Calculated properties

Q: What does r2SCAN+rVV10 with HSE06 band edges give for R-3m CdCN2(11-20) on P63/mmc BaAgSb(0001)?
A: The valence band offset E$_v$(CdCN$_2$) − E$_v$(BaAgSb) is -1.87 eV and the conduction band offset E$_c$(CdCN$_2$) − E$_c$(BaAgSb) is 1.37 eV.

Q: What does r2SCAN+rVV10 with HSE06 band edges give for the InPO$_4$ (001) [Cmcm]/InF$_3$ (10$\bar{1}$4) [R$\bar{3}$c] heterointerface?
A: The valence band offset E$_v$(InPO$_4$) − E$_v$(InF$_3$) is 3.66 eV and the conduction band offset E$_c$(InPO$_4$) − E$_c$(InF$_3$) is 1.75 eV.

Q: What does r2SCAN with HSE06 band edges give for Ti3Cu4 on diamond(111) (remark: this method failed its lab check)?
A: The n-type SBH is 3.83 eV and the p-type SBH is 1.47 eV.

Task: estimate the r2SCAN+rVV10 result for Pb (001)/Sr-ended cubic perovskite-structured SrVO$_3$ (001).
Answer: ideal work of separation (W$_{sep}$) 0.61 J m⁻², effective work of adhesion min(W$_{sep}$, 2γ_metal) 0.61 J m⁻² and wetting angle θ 73 deg

Task: estimate the r2SCAN with HSE06 band edges result for Be on an AlGaSb$_2$ (110) substrate (remark: this method failed a lab check: a barrier's change between two contacts on one III–V crystal; this method failed a lab check: a barrier's change between two nitrides or other such compounds on Si or Ge).
Answer: n-type SBH 0.23 eV and p-type SBH 0.62 eV

Task: estimate the HSE06 + spin-orbit coupling result for the ZnSe/Zn$_{0.5}$Cd$_{0.5}$S$_{0.8125}$Se$_{0.1875}$ interface, strained to ZnSe (001).
Answer: conduction band offset E$_c$(Zn$_{0.5}$Cd$_{0.5}$S$_{0.8125}$Se$_{0.1875}$) − E$_c$(ZnSe) -0.416 eV, valence band offset E$_v$(ZnSe) − E$_v$(Zn$_{0.5}$Cd$_{0.5}$S$_{0.8125}$Se$_{0.1875}$) 0.469 eV, theoretical bandgap of ZnSe 2.323 eV and theoretical bandgap of Zn$_{0.5}$Cd$_{0.5}$S$_{0.8125}$Se$_{0.1875}$ 2.376 eV

Q: What does r2SCAN+rVV10 with HSE06 band edges give for the InGaAs$_2$ (100) [P$\bar{4}$m2] [zincblende (110)]/InGaP$_2$ (100) [P$\bar{4}$m2] [zincblende (110)] heterointerface (remark: not checked against measurements)?
A: The valence band offset E$_v$(InGaAs$_2$) − E$_v$(InGaP$_2$) is 0.56 eV and the conduction band offset E$_c$(InGaAs$_2$) − E$_c$(InGaP$_2$) is -0.67 eV.

Task: estimate the DFT-HSE06 result for SiO$_2$/Si(001):Li_i, graded interface (1.69 × 10¹⁴ atoms per square centimeter) (remark: a lone dopant may differ; an idealized interface; this method failed its lab check).
Answer: ΔE$_{seg}$ (bulk Si → interface) -1.04 eV

Q: What does r2SCAN+rVV10 with HSE06 band edges give for the Ba$_3$In$_2$O$_6$ (001) [I4/mmm]/MgSe (100) [Fm$\bar{3}$m] heterointerface?
A: The valence band offset E$_v$(Ba$_3$In$_2$O$_6$) − E$_v$(MgSe) is -1.72 eV and the conduction band offset E$_c$(Ba$_3$In$_2$O$_6$) − E$_c$(MgSe) is -2.14 eV.

Task: estimate the HSE06 + spin-orbit coupling result for Al0.3125Ga0.6875Sb/AlSb on GaSb(110).
Answer: conduction band offset E$_c$(AlSb) − E$_c$(Al$_{0.3125}$Ga$_{0.6875}$Sb) 0.158 eV, valence band offset E$_v$(Al$_{0.3125}$Ga$_{0.6875}$Sb) − E$_v$(AlSb) 0.292 eV, theoretical bandgap of Al$_{0.3125}$Ga$_{0.6875}$Sb 0.983 eV and theoretical bandgap of AlSb 1.433 eV

Task: estimate the r2SCAN with HSE06 band edges result for CoSi on a Si (110) substrate, with segregated Ga (remark: this method failed its lab check).
Answer: n-type SBH 0.63 eV and p-type SBH 0.49 eV

Task: estimate the DFT-r2SCAN result for Al3In on amorphous Al2O3 (remark: a learned potential made the glass; this method failed a lab check: effective work function on HfO₂).
Answer: metal gate effective work function 3.687 eV

Q: What does DFT-r2SCAN give for Nb$_5$Si$_3$ on a GaSb (001) substrate?
A: The γ$_{int}$ is 0.75 J m⁻².

Task: estimate the r2SCAN+rVV10 with HSE06 band edges result for P63/mmc WS2(0001) on P-3m1 SrMg2N2(0001).
Answer: valence band offset E$_v$(WS$_2$) − E$_v$(SrMg$_2$N$_2$) -0.58 eV and conduction band offset E$_c$(WS$_2$) − E$_c$(SrMg$_2$N$_2$) -2.02 eV

Task: estimate the r2SCAN+rVV10 with HSE06 band edges result for a ThRh$_3$ (111) [Pm$\bar{3}$m] contact to ZrS$_2$ (0001) [P$\bar{3}$m1] (remark: this method failed a lab check: a barrier's change between two metals on one substrate).
Answer: n-type SBH 0.24 eV and p-type SBH 1.43 eV

Q: What does DFT-r2SCAN give for Ta3Sr on amorphous ZrO2 (remark: a learned potential made the glass)?
A: The Φ$_m$,vac (separated metal slab) is 2.705 eV and the unrelaxed W$_{sep}$ is 2.991 J m⁻².